Simulation summary

At the r2SCAN+rVV10 level, the reaction O-SiMe3* + AlCl3 → O-AlCl2* + SiMe3Cl (inhibitor's displacement; following O-H* + SiMe3(NMe2) → O-SiMe3* + HNMe2; the grafted Si is bonded to one O of the surface) on hydroxylated (101) surface of α-cristobalite SiO₂, 4.9 OH nm⁻², all single silanols (1.63 nm² surface cell) (remark: not checked against measurements; a higher saddle may lie on the way; other bonds change too) shows an activation barrier relative to the adsorbed state of 1.33 eV, a transition-state energy relative to the separated reactants of -0.32 eV, an E_a,rev (from adsorbed products) of 1.15 eV and an overall barrier height, largest energy difference between any state and a later, higher one, counting desorption of 1.33 eV.